Calculated properties

[r2SCAN-D4//ωB97X-D3(BJ)] gas-phase dissociative electron attachment e⁻ + SnMe3(vinyl) → SnMe2(vinyl) + CH3⁻ (remark: not checked against measurements): thermochemical threshold at 0 K = 2.78 eV
[HSE06 on r2SCAN geometries] In-Ga-Zn oxide (amorphous, 1:4:1 metal atomic ratio), O atom (bonded to 2 In and 1 Ga; 2.42 Å from the defect) at interstitial H (charge +1; as a hydroxyl; nearest metals In at 2.5 Å, In at 2.7 Å, Ga at 3.0 Å, In at 3.2 Å and In at 3.3 Å) (remark: such values missed their lab check; a learned potential made the glass): ¹⁷O QCC (C_Q) = 5.40 MHz
[detailed balance with unit sticking on RPBE//rev-vdW-DF2] HF on the (110) surface of molybdenum (remark: the same calculation in rev-vdW-DF2 missed its lab check on binding energies): lg(k_des/s⁻¹) at T = 200 °C = 13.7, lg(k_des/s⁻¹) at T = 300 °C = 13.7, lg(k_des/s⁻¹) at T = 400 °C = 13.7
[rev-vdW-DF2] gallium replacing one molybdenum atom 4.6 Å below the tetragonal MoSi2(110) surface terminated by molybdenum and silicon: height of Ga relative to the top atomic plane of the clean surface = -4.23 Å, Ga displacement from the ideal lattice site = 0.33 Å, r(Ga–nearest Si) = 2.60 Å, r(Ga–nearest Mo) = 2.96 Å, Bader net atomic charge Q(Ga) = 0.24 e, maximum host-atom displacement Δr_max = 0.26 Å
[scalar-relativistic MP2] an isolated pair of neutral Mn and I atoms, lowest electronic state found, spin-unrestricted (remark: less sure, as one determinant describes the pair poorly; unlike r2SCAN's): net number of unpaired electrons at 2 Å = 6
[r2SCAN + T-matrix and Boltzmann transport] β-Ga2O3, Na-for-Ga substitution (NaGa), octahedral Ga site, charge -2, no free-carrier scattering, 1e20 defects/cm³, averaged over directions (remark: this method missed its lab check on dopants that give free carriers; the defect's scattering is probably a little low; probably a little high, from the phonon mesh): reduction in lattice thermal conductivity at 300 K = 12 %, extra thermal resistivity at T = 300 K = 7.3 m K/kW
[transition-state theory on rev-vdW-DF2//r2SCAN+rVV10 (no better than guessing on published processes)] bare TiN(100) versus amorphous SiO2 with 4.1 OH per nm², initial uptake of tricarbonyl(trimethylenemethane)ruthenium after the inhibitor trichloro(propyl)silane (100 Pa; a full layer wherever it stays), precursor at 10 Pa (remark: this method missed its lab check on sticking probabilities; first steps on ideal surfaces, not a film's selectivity; one patch of a glass that a learned potential made; the reference surface relaxed to a lower form; the slab has a lower form; this approach missed its lab check on selectivity; uptake on TiN(100) is rough): log₁₀ of the uptake-rate ratio of TiN(100) to SiO2 at 150 °C = -5.7
[DFT (r2SCAN)] In-Ga-Zn oxide (amorphous, 3:1:1 metal atomic ratio), In atom (bonded to 5 O; 2.67 Å from the defect) at an O vacancy holding one H (charge +1; as H on metal; the missing O was bonded to 3 In and 1 Ga; nearest metals Ga at 1.7 Å, In at 2.3 Å, In at 2.6 Å, In at 2.7 Å and In at 3.3 Å) (remark: not checked against measurements; a learned potential made the glass; without the cell's charged background, about 0.2 eV higher per unit of positive charge; with the core hole its sign may differ): initial-state In 1s core-level binding energy shift relative to the In average in the defect-free film = 0.49 eV, ΔE_B(In 1s, initial state) with respect to the same site in the defect-free cell = 0.24 eV
[DFT (r2SCAN)] Heusler Ni2HfSn: unit-cell parameter a = 6.227 Å; vs experiment: a = 6.237 Å (AlCu2Mn type, powder)
[a collision-limit estimate on CCSD(T)//PBE0-D3(BJ)] gas-phase reaction PCl4 → PCl3 + Cl (remark: not checked against measurements): upper bound on log10(k∞/s⁻¹) at 200 °C = 7.2, upper bound on log10(k∞/s⁻¹) at 300 °C = 8.7, upper bound on log10(k∞/s⁻¹) at 400 °C = 9.7
[r2SCAN ΔSCF] a-InGaZnO4 model prepared by cooling at 270 K/ps, O atom (neighbours Ga at 1.85 Å (which has 5 O), Zn at 1.99 Å (3 O), In at 2.10 Å (6 O); 2.76 Å from the defect) at an O vacancy holding one H (charge +1; as H on metal; the missing O was bonded to 2 In and 2 Zn; nearest metals Zn at 1.8 Å, Zn at 1.8 Å, In at 2.6 Å, In at 2.7 Å and Ga at 2.8 Å) (remark: not checked against measurements; a learned potential made the glass; without the cell's charged background, about 0.2 eV higher per unit of positive charge): ΔBE(O 1s) relative to the O mean in the defect-free film = -0.05 eV
[r2SCAN+rVV10] AlEt3 adsorbed on dried amorphous SiO2, with strained, exposed Si and 1.4 free OH per nm², coverage 0.69 per nm², intact (remark: one small patch, and a learned potential made the glass; the surface is metastable, as it has a lower form; at best metastable, as a reacted form is lower in r2SCAN+rVV10): E_def,surf = 0.10 eV, distortion energy of the adsorbate, E_dist,ads = 0.25 eV, interaction energy between the distorted adsorbate and distorted surface = -1.56 eV, dispersion component of the adsorption energy from the nonlocal correlation functional = -0.45 eV